{"compound": "MgHgPb₂P₄", "space_group": "I4̄, tetragonal", "method": "r²SCAN", "Voigt–Reuss–Hill shear modulus [GPa]": 25.45, "Hill Young's modulus EH [GPa]": 66.22, "elastic stiffness constant C11 [GPa]": 75.96, "elastic stiffness constant C12 [GPa]": 45.88, "elastic stiffness constant C13 [GPa]": 44.65, "elastic stiffness constant C33 [GPa]": 77.30}
{"compound": "As₂S₅", "space_group": "Fdd2, orthorhombic", "method": "GGA-PBEsol", "Voigt–Reuss–Hill shear modulus [GPa]": 6.18, "Hill Young's modulus EH [GPa]": 14.81, "ν_VRH": 0.198}
{"compound": "SrYSe₂F", "space_group": "P4/nmm, tetragonal", "method": "PET-MAD-S 1.6+D3(BJ) (machine-learned potential)", "Voigt–Reuss–Hill shear modulus [GPa]": 15.17, "Hill Young's modulus EH [GPa]": 41.72, "elastic stiffness constant C11 [GPa]": 108.2, "elastic stiffness constant C12 [GPa]": 37.71, "elastic stiffness constant C13 [GPa]": 36.01, "elastic stiffness constant C33 [GPa]": 74.97}
{"compound": "InAl₃P₄", "space_group": "Pmm2, orthorhombic", "method": "r²SCAN", "Voigt–Reuss–Hill shear modulus [GPa]": 47.16, "Hill Young's modulus EH [GPa]": 119.4, "ν_VRH": 0.266, "Vickers hardness (empirical model) [GPa]": 7.121, "polycrystalline P-wave velocity [km s⁻¹]": 6.948, "vt (polycrystal) [km s⁻¹]": 3.923}
{"compound": "ZnTa₂O₆", "space_group": "C2, monoclinic", "method": "PET-OMat-S (machine-learned potential)", "Voigt–Reuss–Hill shear modulus [GPa]": 50.53, "Hill Young's modulus EH [GPa]": 129.6, "Γ-point frequency of the computational cell's topmost phonon branch [cm⁻¹]": 858.7, "ν_VRH": 0.282, "polycrystalline P-wave velocity [km s⁻¹]": 4.721, "vt (polycrystal) [km s⁻¹]": 2.601}
{"compound": "BaSr₂S₃", "space_group": "C2/c, monoclinic", "method": "MACE-MPA-0 (machine-learned potential)", "Voigt–Reuss–Hill shear modulus [GPa]": 29.30, "Hill Young's modulus EH [GPa]": 72.17, "ν_VRH": 0.232, "polycrystalline P-wave velocity [km s⁻¹]": 4.711, "vt (polycrystal) [km s⁻¹]": 2.784, "elastic-constant Debye temperature TD [K]": 295.8}
{"compound": "WSnS₃Se", "space_group": "Imm2, orthorhombic", "method": "MACE-MPA-0 (machine-learned potential)", "Voigt–Reuss–Hill shear modulus [GPa]": 24.25, "Hill Young's modulus EH [GPa]": 61.24, "ν_VRH": 0.263, "polycrystalline P-wave velocity [km s⁻¹]": 3.619, "vt (polycrystal) [km s⁻¹]": 2.052, "elastic-constant Debye temperature TD [K]": 239.0}
{"compound": "Y₂Au₂SiGe", "space_group": "Cm, monoclinic", "method": "GGA-PBEsol", "Voigt–Reuss–Hill shear modulus [GPa]": 53.54, "Hill Young's modulus EH [GPa]": 137.4, "Γ-point frequency of the computational cell's topmost phonon branch [cm⁻¹]": 317.9, "mixing energy relative to YAuSi and YAuGe in the P63mc structure [meV per atom]": 0.928, "ν_VRH": 0.283, "polycrystalline P-wave velocity [km s⁻¹]": 4.356}